DFT results

According to PBEsol, the (110) face of VNiGe (space group Pnma) (film thickness 7.7 Å) has a surface energy of 2.34 J/m2. At the PET-MAD-S 1.6 (machine-learned potential) level, the (11-20) face of ordered Hf0.5Ti0.5As0.5P0.5 (space group P-3m1) (film thickness 9.0 Å) shows a surface energy of 1.79 J/m2. According to HSE06, the (100) face of ScHfSn (space group P4/nmm) (film thickness 6.3 Å) (remark: doubtful: it includes the strain energy of another functional's geometry) has a surface energy of 1.68 J/m2. At the r2SCAN+SOC level, the (10-11) face of AlB2-type hafnium diboride (film thickness 14.9 Å) (remark: doubtful: it includes the strain energy of another functional's geometry) shows a surface energy of 3.05 J/m2. According to HSE06, the (10-10) face of MgLaAu4Zn2 (space group R-3m) (film thickness 5.1 Å) (remark: doubtful: it includes the strain energy of another functional's geometry) has a surface energy of 0.88 J/m2. At the HSE06 level, the (100) face of Y3Fe2B2N3 (space group I4/mmm) (film thickness 6.8 Å) (remark: doubtful: it includes the strain energy of another functional's geometry) shows a surface energy of 1.99 J/m2. According to PBEsol, the (101) face of ordered CoGa0.8Al0.2 (space group P4/mmm) (film thickness 5.6 Å) has a surface energy of 2.58 J/m2. At the TM level, the (010) surface of HfGa2 (space group Cmmm) (12.7 Å film) (remark: doubtful: it includes the strain energy of another functional's geometry) shows a surface energy of 1.72 J/m2.